DFT results

formula; symmetry; case; theory; γ_surf [J m⁻²]
CoPd5Sb3; Amm2, orthorhombic; (120) slab, treated as non-magnetic; DFT-r2SCAN; 0.97